Computed values

Rb₅Ge₂O₆ in C2/c
functional: r²SCAN
nearest neighbours (Ge–O): 1.73 Å
nearest neighbours (Rb–O): 2.79 Å

CaAu₂O₄ in I4₁/a, C_O, at the chemical potentials of the host's decomposition phases
functional: r2SCAN with HSE06 band edges
formation energy with Fermi level at valence band top (charge 0): 7.08 eV
formation energy with Fermi level at valence band top (charge -1): 9.70 eV
formation energy with Fermi level at valence band top (charge -2): 12.81 eV

Cu₂CdGeTeS₃ in Cm, F_S, site 2a: 0.88 0 0.73
functional: r2SCAN with HSE06 band edges
transition level above valence band (+1/-1): 0.64 eV
transition level below conduction band (+1/-1): 0.57 eV

Ag₂CdSiTeS₃ in Cm, (111) surface, outermost layer S, subsurface Si, from the bulk band edges
functional: r²SCAN
electron affinity: 4.46 eV